DFT results

Q: What does r2SCAN+rVV10 give for fluorinated monoclinic HfO₂(001) with a bridging F density of 7.6 nm⁻², after HF adsorption at 3.8 nm⁻² (1.05 nm² surface cell) (remark: from a provisional projection; the starting surface has a lower form)?
A: The ⟨ICOHP⟩ of F–Hf bonds, added F bound to 1 Hf is -6.63 eV and the mean fluorine–hafnium bond order (ICOBI) for added fluorine bound to 1 Hf is 0.76.